Calculated properties

Q: What does a learned potential, on a structure that it relaxed and DFT didn't give for Sc3MnC3 (space group Cmcm) (partner: Cu(111), face: (0 1 0))?
A: The work of adhesion to Cu(111) by a learned potential, on a structure that it relaxed and DFT didn't is 2.24 J/m², the wetting ratio with Cu(111) by a learned potential, on a structure that it relaxed and DFT didn't is 0.627 and the energy of the interface with Cu(111) by a learned potential, on a structure that it relaxed and DFT didn't is 1.19 J/m².